Calculated properties

r2SCAN+rVV10 run on Ge1 Li1 Mg4 Pd4 Sb3 (space group Pmm2, orthorhombic) finished: width of the clear window above the lowest plasmon = 0.00 eV, width of the hyperbolic range of photon energy = 0.00 eV, chroma C* = 48, lightness L* = 51, redness a* = 44, yellowness b* = -18
r2SCAN+rVV10 run on Na3SnBi2 (space group Cmcm) finished: width of the clear window above the lowest plasmon = 0.00 eV, width of the hyperbolic range of photon energy = 1.66 eV, chroma C* = 1, lightness L* = 87, redness a* = -1, yellowness b* = -1